Simulation summary

crystal	symmetry	case	theory	remark	result
LaRu2In2C	P4/mmm	-	r2SCAN+SOC	-	volume 18.4 Å³ per atom
WScN$_{3}$	P2$_{1}$/m, #11	-	PBEsol	-	volume 13.4 Å³ per atom
Au$_{2}$InSb	Pm, #6	uniaxial strain ∥ [010]: -1.5%	HSEsol+SOC	doubtful: it relaxed to a cell whose proportions differ from the given one's by over 8%	volume 20.9 Å³ per atom
Mg5SSeTe3	R3m, No. 160	-0.8% axial strain in the [0001] direction	PBEsol	-	volume 29.4 Å³ per atom
wurtzite MgTe	P6$_{3}$mc, #186	+1.5% biaxial strain parallel to (0001)	PBEsol	-	energy relative to the unstrained cell 2.663 meV/atom; mean in-plane stress, positive in tension 0.854 GPa
ZnMgO$_{2}$	P$\bar{3}$m1, #164	+1% [0001] uniaxial strain, lateral dimensions fixed	LDA	-	energy relative to the unstrained cell 1.029 meV/atom; uniaxial stress, positive in tension 3.547 GPa
gamma''-Ni$_{3}$Nb	I4/mmm, #139	uniaxial strain ∥ [110]: +0.5%	LDA	-	density of states within about 0.2 eV of the Fermi level 0.410 states/eV per atom; mean Fermi velocity 4.128 10⁵ m/s; energy relative to the unstrained cell 0.275 meV/atom; uniaxial stress, positive in tension 1.445 GPa
SnFBr	C2/m, #12	at 6 gigapascals	LDA	-	calculated band gap 1.55 eV
Mo$_{5}$VGe$_{2}$	P$\bar{4}$m2, #115	-	HSE06	-	formation energy -0.26 eV per atom
Ga$_{2}$IrRu	P4/mmm, #123	-	AM05	-	formation energy -0.42 eV per atom
GaInTe$_{2}$	P4/mmm, #123	-	PBEsol	-	volume 27.0 Å³ per atom
In4AlPAs4	R3m	-	PET-OMat-S (machine-learned potential)	-	formation energy -0.26 eV per atom
Ba3Mg2As4	C2/m	at 1.5 GPa	r2SCAN0	-	calculated band gap 1.00 eV
AgBa$_{4}$As	P2/m, #10	-	r2SCAN+D3(BJ)	-	density of states within about 0.2 eV of the Fermi level 0.865 states/eV per atom
ZnCdGe2As4	I-4	-	r2SCAN	-	volume 23.9 Å³ per atom
Sr$_{2}$SBr$_{2}$	C2/m, #12	-	HSE06+D3	-	highest zone-centre vibration of the computed cell 232.3 cm⁻¹